Calculations on a neutral Mo vacancy in TaW2Mo in Fm-3m (32-atom cell, from the pure elements) with HSE06 hybrid DFT (remark: doubtful: it includes the strain energy of another functional's geometry) yield a defect formation enthalpy ΔHf of 5.92 eV.

With r2SCAN meta-GGA, we obtain for the (110) facet of NiPdPt3Fe5 in P4mm (5.6 Å film) a vacuum work function of 4.78 eV.

Calculations on a 2D slab of AlCrSe3 in P21/m (1 layer) with rVV10 yield a mh* (harmonic average over directions) of 0.857 mₑ and a maximum spin magnetic moment on a single atom of 2.937 μB.

With HSE06 hybrid DFT, we obtain for the Sn_Fe defect (4-fold site) in iron(II,III) oxide (Fe3O4) in I41/amd (1 in 12) a net spin magnetization integrated over the cell of 50 μB and a maximum spin magnetic moment on a single atom of 4.020 μB.

Calculations on the Va_N[0] defect in Li14P2N6O3 in P-3 (25-atom cell, from the pure elements) with r2SCAN meta-GGA yield a defect formation enthalpy ΔHf of 4.71 eV.

Calculations on the Va_S[0] defect (site 5 of 5) in Zn3Cd5S7Te in Cm (32-atom cell) with HSE06 hybrid DFT yield a calculated max. energy gap near EF of 1.733 eV and a calculated E_LUMO − E_HOMO of 1.733 eV.

With r2SCAN meta-GGA, we obtain for a neutral Pt vacancy in Pt2GeSn in Pmmn (32-atom cell) a N(E) within ~0.4 eV of EF of 0.369 states/eV per atom.

Calculations on the (110) facet of IrTaHf2 in P4/mmm (6.9 Å film) with HSE06 hybrid DFT yield a calculated Eg of 0.00 eV.

Calculations on a neutral O interstitial in Pb2FeNbO6 in Amm2 (30-atom cell) with GGA-PBEsol (remark: not the ground state) yield a maximum atomic displacement in the host lattice of 0.975 angstrom.

With rVV10, we obtain for the N_S defect (site 1 of 6) in TiZrHfS6 in P3m1 (1 in 24) (remark: doubtful) an energy of substitution of 1.54 eV.

Calculations on the (010) facet of SnCuPd4 in C2/m (12.9 Å film) with HSE06 hybrid DFT yield a calculated Eg of 0.00 eV.

With r2SCAN meta-GGA, we obtain for FeGe3 in P-1 a calculated Eg of 0.00 eV.

Calculations on Sc substituting for Ca (site 3 of 3) in CaGeO3 wollastonite in P-1 (1 in 6) with SevenNet-0 (machine-learned potential) yield an energy of substitution of -0.12 eV.

Calculations on the (110) surface of Sc2FePt in P4/mmm (9.0 Å film) with r2SCAN meta-GGA yield a magnetic moment per atom of 0.50 μ_B/atom.

With r2SCAN meta-GGA, we obtain for Si substituting for Cu in 2H-YCuO2 in P63/mmc (1 in 8) a calculated E_LUMO − E_HOMO of 0.218 eV.

With r2SCAN meta-GGA, we obtain for the (11-20) facet of PtYP in P-6m2 (6.1 Å film) a vacuum work function of 4.04 eV.

With HSE06 hybrid DFT, we obtain for the As_Ga[0] defect (site 1 of 2) in Ga2In4PAs5 in Pm (24-atom cell) a calculated E_LUMO − E_HOMO of 0.000 eV.

With r2SCAN meta-GGA, we obtain for the Va_Cd[0] defect (site 2 of 6) in HgCd6MgTe8 in P1 (32-atom cell, from the pure elements) a defect formation enthalpy ΔHf of 2.98 eV.

Calculations on the P_Ge defect (site 1 of 2) in Ge3Si5 in I-42m (1 in 12) with HSE06 hybrid DFT (remark: doubtful: it includes the strain energy of another functional's geometry) yield an energy of substitution of 0.53 eV.

With HSE06 hybrid DFT, we obtain for the (001) facet of AuPtTi in P4/nmm (8.5 Å film) a vacuum work function of 5.15 eV.

Calculations on a neutral S vacancy (next to 3 Mo) in NbMo3S3Se5 in Cm (24-atom cell) with r2SCAN+rVV10 yield a mean outward relaxation of the nearest neighbours around the defect of -0.010 angstrom and a maximum atomic displacement in the host lattice of 0.060 angstrom.

Calculations on the (100) surface of RbCl3 in P-1 (16.5 Å film) with r2SCAN meta-GGA yield an ionization energy of 7.12 eV.

With vdW-DF2, we obtain for Y4SnSbS2 in P2/m a volume per atom of 27.5 Å³ per atom.

With GGA-PBEsol, we obtain for the Fe_Ru defect in CsCl-type RuTi (1 in 16) a N(E) within ~0.4 eV of EF of 0.308 states/eV per atom.